First-principles data

compound & system & theory & remark & energy cost of releasing the etch product from the surface into the gas phase [eV] \\
\hline
amorphous Al$_{2}$O$_{3}$ with 7.2 F/nm² & reaction AlI2* + F* → Al vacancy + AlFI2(g) at a top Al atom (originally bonded to 2 O and 2 F), A = 1.11 nm² per surface cell & HSE06-D3(BJ)//r2SCAN+rVV10 & not checked against measurements; a state may be metastable; one patch of a glass that a learned potential made; the surface is metastable, as it has a lower form & 3.27 \\